AM05 predicts that CdO4Zn3 [Amm2] has a volume of 13.6 Å³/atom.